Formula & Space group & Method & Result \\
\hline
Ba2 O6 Se1 Sr1 & Fm$\bar{3}$m & r2SCAN & bulk modulus 116 GPa \\
C$_{12}$H$_{8}$CuIN$_{2}$ & P$\bar{1}$ & r2SCAN+rVV10 & electrons per atom (filled shells, C 2p) 2.5; band centre from the valence band top (filled shells, C 2p) -6.36 eV; electrons per atom (filled shells, I 5p) 5.5; band centre from the valence band top (filled shells, I 5p) -2.57 eV \\
Cl1 O2 Pu1 Sr1 & P2$_{1}$/m & r2SCAN & net moment 1.0 μB/atom \\
Cu2 Ni1 Zn3 & P$\bar{3}$m1 & r2SCAN & energy of formation -0.1 eV/atom \\